Computed values

We ran r2SCAN on K2Pt4As2P (I-4m2) and found that its total magnetic moment per atom is 0.00 μB/atom. When SmRhBi (Pnma) is calculated with r2SCAN, the E_f is -0.83 eV per atom. We ran PBEsol on CaNiBN (P4/nmm) and found that its average surface energy of the equilibrium crystal shape is 1.09 J m⁻², its largest {hkl} Wulff area fraction is 53 %, its ECS flatness is 1.77, its elongation of the Wulff shape is 1, its ECS sphericity is 0.84 and its ΔEf (5 nm particle) is -0.828 eV per atom. We ran r2SCAN on ThAu2 (P6/mmm) and found that its elongation of the Wulff shape is 1, its ECS flatness is 1.34, its largest {hkl} Wulff area fraction is 49 %, its average surface energy of the equilibrium crystal shape is 1.23 J m⁻², its ΔEf (5 nm particle) is -0.556 eV per atom and its ECS sphericity is 0.95. We ran r2SCAN on Pd3Se4 (R-3m) and found that its mean atomic volume is 30.1 Å3/atom. When zircon-type ScVO4 (I41/amd) is calculated with r2SCAN+U, the total magnetic moment per atom is 0.00 μB/atom. We ran r2SCAN on ordered GaSb0.125P0.875 (F-43m) and found that its calculated band gap Eg is 1.17 eV. We ran r2SCAN on Rb2Cd2O3 (P21/c) and found that its mean atomic volume is 19.4 Å3/atom. When the (110) facet of NbV (Pm-3m) is calculated with r2SCAN, the r²SCAN adsorption energy of O is -2.712 eV. When Cd2ZnTe2Se (Cmc21) is calculated with r2SCAN+rVV10, the shear modulus is 17 GPa and the tensile modulus is 45 GPa. When chalcopyrite CuAlS2 (I-42d) is calculated with r2SCAN, the hydrogenic donor binding energy is 99.5 meV, the effective Bohr radius of a hydrogenic donor is 9.0 Å and the static relative permittivity εr screening a point charge is 7.9. When P incorporated on the Te sublattice (PTe) in Te7O6F30 (R-3) is calculated with the study of a defect (r2SCAN+rVV10, along one configuration coordinate), the full width at half maximum of the defect emission at room temperature is 0.61 eV and the Huang-Rhys factor of the defect is 25.7.